First-principles data

ωB97M-V/C-PCM//B3LYP-D4 predicts that the aqueous cleavage of the Si-O bond of Si(CH3)2(OSi(CH3)3)-OSi(CH3)3 by acid hydrolysis with H3O⁺ (extra explicit H2O: 3, etchant: 1 mol/L, pathway: direct, no adduct) (remark: this method missed its lab check; probably too high, as the hydronium must stay beside the bond) has a ΔG(separated reactants → reactant complex) at 25 °C of 40.6 kJ mol⁻¹ and a ΔG of the product complex vs. separated reactants (25 °C) of 42.6 kJ mol⁻¹.

PBE0-D3(BJ)/SMD//B3LYP-D4 predicts that the aqueous cleavage of the Si-O bond of Si(NH2)3-OSiH3 (a cluster model of silicon oxynitride) by H3PO4 (3 further explicit waters, etchant at 1 mol/L, associative path) (remark: this method missed its lab check) has a ΔG(separated reactants → reactant complex) at 25 °C of -21.0 kJ mol⁻¹, a G(TS1) − G(separated reactants) for Si–O formation at 25 °C of -1.2 kJ mol⁻¹, a ΔG(INT1, adduct) at 25 °C relative to separated reactants of -33.2 kJ mol⁻¹, a G<sub>rel</sub> of intermediate 2 (adduct, 25 °C, reference: reactants at infinite separation) of 6.4 kJ mol⁻¹, a ΔG(separated reactants → Si-O cleavage TS3) at 25 °C of 16.0 kJ mol⁻¹ and a ΔG of the product complex vs. separated reactants (25 °C) of -18.6 kJ mol⁻¹.

LC-ωPBE-D3(BJ)/SMD//B3LYP-D4 gives acid hydrolysis of the Si-O bond in SiF<sub>3</sub>-OB(OH)<sub>2</sub> (a borosilicate glass cluster model) with H<sub>3</sub>O⁺ in aqueous solution (plus 3 explicit H2O, etchant conc. 1 M, proceeding associatively) (remark: this method missed its lab check; probably too high, as the hydronium must stay beside the bond) a ΔG(separated reactants → reactant complex) at 25 °C of 39.1 kJ mol⁻¹, a ΔG(INT1, adduct) at 25 °C relative to separated reactants of 42.1 kJ mol⁻¹, a G<sub>rel</sub>(TS2) at 25 °C (Si–O bond making, isolated reactants = 0) of 68.9 kJ mol⁻¹, a G<sub>rel</sub> of intermediate 2 (adduct, 25 °C, reference: reactants at infinite separation) of 52.1 kJ mol⁻¹, a ΔG(separated reactants → adduct IM3) at 25 °C of 50.6 kJ mol⁻¹ and a Gibbs free energy of TS4 (Si–O cleavage and H transfer) relative to the separated reactants at 25 °C of 63.8 kJ mol⁻¹.

r2SCAN-D4/SMD//B3LYP-D4 gives the aqueous cleavage of the Si-H bond of SiH(SiH3)2-H (a cluster model of silicon) by water (no further explicit waters, etchant at 1 mol/L, direct path with no adduct) (remark: this method missed its lab check) a ΔG(separated reactants → reactant complex) at 25 °C of 10.7 kJ mol⁻¹, a G(TS) − ΣG(isolated reactants) at 25 °C for Si–O formation and Si–H scission with H transfer of 167.6 kJ mol⁻¹ and a ΔG of the product complex vs. separated reactants (25 °C) of -32.7 kJ mol⁻¹.